DFT results

Within optB88-vdW//rev-vdW-DF2, the reaction Mo(NH)Cl2* → Mo(NH)Cl* + Cl* on Mo/N-terminated β-Mo2N(001) (remark: the same calculation in rev-vdW-DF2 missed its lab check; the top lies below the separated reactants or products) is found to have an activation barrier relative to the adsorbed reactant of -0.01 eV. Within RPBE//rev-vdW-DF2, the decomposition of surface-bound SiCl3 to surface-bound SiCl2 and chlorine adatom on Rh(111) is found to have an activation barrier relative to the adsorbed reactant of 0.15 eV. Within RPBE//rev-vdW-DF2, the surface reaction SiH2I2(ads) → SiH2I(ads) + I(ads) on Ni/Si-terminated NiSi(111) with 2.6 Si adatoms per nm² (1.16 nm² cell) (remark: the reactant is unbound in this method, so this means little) is found to have an activation barrier relative to the adsorbed reactant of 0.45 eV. Within optB88-vdW//rev-vdW-DF2, MoCl* → Mo* + Cl* on Mo(110) (remark: the same calculation in rev-vdW-DF2 missed its lab check) is found to have an activation barrier relative to the adsorbed reactant of 0.09 eV. cleavage of bromine from surface-bound SiBr2Cl2, with SiBrCl2 and Br both staying adsorbed, on tetragonal MoSi2(112) terminated by silicon was studied in RPBE//rev-vdW-DF2 (remark: the reactant is unbound in this method, so this means little), where its activation barrier relative to the adsorbed reactant equals 0.67 eV. Within RPBE//rev-vdW-DF2, the dissociation of adsorbed SiCl3OCH(CH3)2 into adsorbed CH3CH(CH3)O and SiCl3 on the Si-terminated C54 TiSi2(111) surface (remark: only an estimate, as no saddle converged; the reactant is unbound in this method, so this means little) is found to have an activation barrier relative to the adsorbed reactant of 1.94 eV. the decomposition of surface-bound CH3 to surface-bound CH2 and hydrogen adatom on W(110) was studied in rev-vdW-DF2 (remark: this method missed its lab check), where its activation barrier relative to the adsorbed reactant equals 0.58 eV. Within RPBE//rev-vdW-DF2, Al–amidinate cleavage on Al/Rh-terminated RhAl(110) (Al(N(CH3)2)2(Me-amd)* → Al(N(CH3)2)2* + Me-amd*) (Me-amd: N,N'-dimethylacetamidinate) (remark: the barrier may be far too high, as the path may not begin at the reactant's lowest pose) is found to have an activation barrier relative to the adsorbed reactant of 0.47 eV and an Ea,app (from the gas-phase reactant) of 0.33 eV. CH3NCH(ads) → CH3N(ads) + CH(ads) on NbSi2(10-12) with Si termination was studied in optB88-vdW//rev-vdW-DF2 (remark: the same calculation in rev-vdW-DF2 missed its lab check), where its activation barrier relative to the adsorbed reactant equals 0.60 eV. the reaction cyclo[CH(SiCl3)CHCHCHCH]* → cyclo[CH(SiCl2)CHCHCHCH]* + Cl* on Si-terminated TiSi(210) (axes b < c < a) was studied in optB88-vdW//rev-vdW-DF2 (remark: the same calculation in rev-vdW-DF2 missed its lab check), where its activation barrier relative to the adsorbed reactant equals 0.73 eV and its Ea,app (from the gas-phase reactant) equals -0.40 eV. the reaction acac* → CH3C(CH)O* + CH3CO* on Ir(211) (acac: acetylacetonate) was studied in r2SCAN+rVV10//rev-vdW-DF2 (remark: the same calculation in rev-vdW-DF2 missed its lab check), where its activation barrier relative to the adsorbed reactant equals 0.68 eV. the CH2C(CH2)NC(CH2)N* → CH2C(CH2)N* + CH2CN* step on the Ni-terminated (100) facet of δ-Ni2Si, indexed with b < a < c was studied in optB88-vdW//rev-vdW-DF2 (remark: the same calculation in rev-vdW-DF2 missed its lab check), where its activation barrier relative to the adsorbed reactant equals 1.05 eV. Within RPBE//rev-vdW-DF2, the loss of one H atom from adsorbed Hf(CH3)2 to the Hf/N-terminated HfN(100) surface, leaving Hf(CH2)(CH3)* and H* (remark: the program warned about an electronic state; the barrier may be too low, as DFT didn't follow the whole path) is found to have an activation barrier relative to the adsorbed reactant of 0.75 eV. the dissociation of CHNH* into CNH* and H* on the Si-terminated HfSi(210) surface (lattice parameters b < c < a) was studied in rev-vdW-DF2 (remark: this method missed its lab check), where its activation barrier relative to the adsorbed reactant equals 0.86 eV. CH2CHCH(ads) → CHCHCH(ads) + H(ads) on Si-terminated PtSi(011) (axes b < a < c) was studied in rev-vdW-DF2 (remark: this method missed its lab check; the barrier may be too low, as DFT didn't follow the whole path), where its activation barrier relative to the adsorbed reactant equals 1.55 eV. Within rev-vdW-DF2, the reaction Al(N(CH3)2)3Cl* → Al(N(CH3)2)2Cl* + N(CH3)2* on Al/Co-terminated CoAl(110) (remark: this method missed its lab check; the program warned about an electronic state) is found to have an activation barrier relative to the adsorbed reactant of 0.40 eV. Within optB88-vdW//rev-vdW-DF2, CHOH_ads → COH_ads + H_ads on aluminum-terminated RuAl(100) (remark: the same calculation in rev-vdW-DF2 missed its lab check) is found to have an activation barrier relative to the adsorbed reactant of 1.10 eV. the loss of one H atom from adsorbed CH2NH2 to the Al/Ni-terminated NiAl(110) surface, leaving CH2NH* and H* was studied in RPBE//rev-vdW-DF2, where its activation barrier relative to the adsorbed reactant equals 1.16 eV. splitting of chemisorbed AlH3I into adsorbed AlH2I and a hydrogen adatom on Al-terminated θ-CuAl2(001) was studied in r2SCAN+rVV10//rev-vdW-DF2 (remark: the same calculation in rev-vdW-DF2 missed its lab check), where its activation barrier relative to the adsorbed reactant equals 0.68 eV. Within rev-vdW-DF2, CH2NH2_ads → CH2NH_ads + H_ads on aluminum-terminated Al3Ti(110) (remark: this method missed its lab check) is found to have an activation barrier relative to the adsorbed reactant of 1.01 eV. Within RPBE//rev-vdW-DF2, the reaction Ni(Me-amd)* → Ni(CH3NC(CH2)NCH3)* + H* on Si-terminated NiSi2(111) (Me-amd: N,N'-dimethylacetamidinate) is found to have an activation barrier relative to the adsorbed reactant of 1.75 eV. the reaction CH3CH(CH3)CH3* → CH3C(CH3)CH3* + H* on N/Ti-terminated TiN(100) was studied in rev-vdW-DF2 (remark: this method missed its lab check), where its activation barrier relative to the adsorbed reactant equals 1.56 eV and its Ea,app (from the gas-phase reactant) equals 1.15 eV. Within r2SCAN+rVV10//rev-vdW-DF2, the reaction RuO* → Ru* + O* on Ru/Si-terminated CsCl-type RuSi(110) (remark: the same calculation in rev-vdW-DF2 missed its lab check) is found to have an activation barrier relative to the adsorbed reactant of 0.45 eV. Within rev-vdW-DF2, the elementary step CHCC* + * → CH* + C2* on Ru(10-15) (remark: this method missed its lab check) is found to have an activation barrier relative to the adsorbed reactant of 1.07 eV. the reaction SiHF2* → SiHF* + F* on Si-terminated CoSi2(111) was studied in optB88-vdW//rev-vdW-DF2 (remark: the same calculation in rev-vdW-DF2 missed its lab check), where its activation barrier relative to the adsorbed reactant equals 0.51 eV. the loss of one H atom from adsorbed CH3CH(CH3)NC(CH3)NC(CH3)CH3 to the Co/Si-terminated CoSi(100) surface, leaving CH3CH(CH3)NC(CH3)NC(CH2)CH3* and H* was studied in RPBE//rev-vdW-DF2, where its activation barrier relative to the adsorbed reactant equals 0.28 eV and its Ea,app (from the gas-phase reactant) equals -0.33 eV. Within r2SCAN+rVV10//rev-vdW-DF2, the decomposition of surface-bound CH2CHCHO to surface-bound CHCHCHO and hydrogen adatom on Cu(111) (remark: the same calculation in rev-vdW-DF2 missed its lab check) is found to have an activation barrier relative to the adsorbed reactant of 1.33 eV and an Ea,app (from the gas-phase reactant) of 0.02 eV. the reaction SiF2N(CH3)2* → SiFN(CH3)2* + F* on Si-terminated TaSi2(10-12) was studied in rev-vdW-DF2 (remark: this method missed its lab check), where its activation barrier relative to the adsorbed reactant equals 1.14 eV. the reaction CH2CN* → CHCN* + H* on Co(0001) was studied in optB88-vdW//rev-vdW-DF2 (remark: the same calculation in rev-vdW-DF2 missed its lab check), where its activation barrier relative to the adsorbed reactant equals 0.90 eV. Within rev-vdW-DF2, the reaction chain-C6* → CCCCC* + C* on Al/Sc-terminated Al3Sc(111) (chain-C6: a chain of bare carbon atoms) (remark: this method missed its lab check; the surface itself rearranges) is found to have an activation barrier relative to the adsorbed reactant of 1.41 eV. Within optB88-vdW//rev-vdW-DF2, the splitting of adsorbed Al(CH3CH(CH2)CH3)3I into surface-bound Al(CH3CH(CH2)CH3)3 and one iodine adatom on the aluminum-terminated (110) face of Al3Ta (remark: the same calculation in rev-vdW-DF2 missed its lab check; only an estimate, as no saddle converged) is found to have an activation barrier relative to the adsorbed reactant of 0.38 eV. Within rev-vdW-DF2, the reaction CCN* → C2* + N* on Si-terminated MnP-type RhSi(011) (axes b < a < c) (remark: this method missed its lab check) is found to have an activation barrier relative to the adsorbed reactant of 2.46 eV.